Simulation summary

We ran rev-vdW-DF2 on Co(CO)3(NO)* → Co(CO)2(NO)* + CO* on the Co/Si-terminated CoSi(100) surface with 20.5 preadsorbed Co atoms/nm² (supercell area of 1.17 nm²) and found that its Co-C distance in the transition state (breaking bond) is 2.33 Å, its magnitude of the transition state's imaginary frequency (rigid slab) is 111 cm-1, its net Bader charge on the adsorbate in the transition state is -1.62 e and its zero-point correction to the forward barrier is -0.01 eV.